Computed values

| Formula | Case | Theory | Alloy formation energy referenced to the corresponding GaS and GaTe sheets [meV atom⁻¹] |
|---|---|---|---|
| Ga₄STe₃ | isolated sheet | CHGNet 0.3.0 (machine-learned potential) | 16.47 |
| Ga₂STe | isolated sheet | CHGNet 0.3.0 (machine-learned potential) | 18.19 |